{"compound": "wurtzite gallium(III) nitride", "space_group": "P63mc", "system": "gallium-on-nitrogen antisite, charge +1, spin 3/2, about C3v symmetry, nucleus: Ga with 4 N at 1.92 to 1.95 Å, 4.99 Å from the atom with the most spin, mean of 6 alike", "method": "DD-PBE0 on HSE06 geometries", "remark": "the isotropic part lacks core polarization", "isotropic ⁶⁹Ga hyperfine coupling a [MHz]": 11.1, "axial ⁶⁹Ga hyperfine coupling b (A∥ = a + 2b) [MHz]": 1.25}